Simulation summary

compound  symmetry  functional  net magnetization [Bohr magnetons per atom]
monoclinic Hg2WO4  P2_1/c, no. 14  HSE  0.00